Formula & Space group & System & Method & Remark & Result \\
\hline
(110) Cd1 Hg1 S2 surface & I4̄2d & 6.2 Å slab & HSE06 & - & surface energy 0.33 J/m2 \\
Ga1 In2 Sb3 & P2₁ & Al atom occupying a Ga lattice site, 1 in every 4 substituted & PBEsol & - & substitution energy -0.03 eV \\
In1 Sb2 Te4 & R3̄m & free-standing 2D crystal, 1-layer slab & HSE06+D3(BJ) & doubtful & density of states within about 0.2 eV of the Fermi level 0.422 states/eV per atom \\
Hg1 K1 Te1 Tl1 & F4̄3m & As atom occupying a Te lattice site, 1 in every 8 substituted & r2SCANh & doubtful: the k-mesh, or the interpolation on it, may be too coarse & computed widest gap near the Fermi level 0.879 eV \\